First-principles data

formula  method  conduction-electron mean free path at 300 K [nm]
fcc platinum  PBEsol  5.828